First-principles data

r2SCAN run on Hf2TiPd (P4/mmm) finished: quadrupole coupling size (Ti) = 27.3 MHz, highest NQR line (Ti) = 5.86 MHz, field gradient Vzz (Pd) = -10.5 ×10²¹ V/m², field gradient's asymmetry (Pd) = 0.00, quadrupole coupling size (Pd) = 168 MHz, highest NQR line (Pd) = 50.5 MHz
r2SCAN run on Y4Ge3Si (Pmm2) finished: mean Bader charge (Y) = 1.53 e, mean Bader charge (Ge) = -1.54 e, mean Bader charge (Si) = -1.49 e
r2SCAN shifted to the HSE06 gap run on Na2CdUS4 (P2/m, monoclinic) finished: computed onset above band gap = 0.37 eV, onset of direct absorption at 10 per μm = 3.31 eV, direct absorption at 589 nm = 0.00 per μm, efficiency of an ideal solar cell 0.5 μm thick by direct absorption = 5.3 %
r2SCAN run on LiSrBS3 (Pnma, orthorhombic) finished: electron density of states mass = 1.2 m_e, effective density of conduction states at 300 K = 3.1e+19 per cm³, distance to the next conduction band = 0.25 eV, hole mass = 1.7 m_e, hole density of states mass = 3.7 m_e, effective density of valence states at 300 K = 1.8e+20 per cm³
r2SCAN run on BeIn2S4 (I-42m, tetragonal) finished: distance to the next valence band = 0.00 eV
r2SCAN run on VNi5Rh6 (Immm, orthorhombic) finished: net moment = 0.59 μB per atom
r2SCAN+U+rVV10 run on NaMg2MnBr8 (P2/m) finished: nearest neighbours (Mn–Br) = 2.50 Å, nearest neighbours (Mg–Br) = 2.63 Å, nearest neighbours (Na–Br) = 2.78 Å
r2SCAN+rVV10 run on CaIn4Bi2 (P2_1/c, monoclinic) finished: quadrupole coupling size (Bi) = 520 MHz, highest NQR line (Bi) = 84.9 MHz